According to r²SCAN+rVV10, a free-standing (011) film of 7 cation layers cut from monoclinic (P21/c) HfO2 (bare) (remark: not checked against measurements) has a mean bond length in cation layer 7 (counted from the face with the higher vacuum level) of 2.062 Å.
At the r²SCAN+rVV10 level, a polar o-phase (Pca21) Hf0.5Zr0.5O2 (011) film with 8 layers of metal ions and vacuum on both sides (polar axis c, Hf and Zr in alternate planes, with 1 × (NH2⁻ added on the positive face and H⁺ added on the negative face) per 37 Å² cell) (remark: not checked against measurements) shows a mean bond length in cation layer 7 (counted from the polarization's positive face) of 2.146 Å and a mean bond length in cation layer 8 (counted from the polarization's positive face) of 2.087 Å.
According to r²SCAN+rVV10, a polar o-phase (Pca21) ZrO2 (111) film with 8 layers of metal ions and vacuum on both sides (polar axis c, with 1 × (F⁻ added on the positive face and O replaced by F on the negative face) per 46 Å² cell) (remark: not checked against measurements) has a mean bond length in cation layer 7 (counted from the polarization's positive face) of 2.147 Å and a mean bond length in cation layer 8 (counted from the polarization's positive face) of 2.120 Å.